Hf2Zn2Ga [Cmmm], (110) surface, 8.0 Å film; GGA-PBEsol; work function φ: 3.81 eV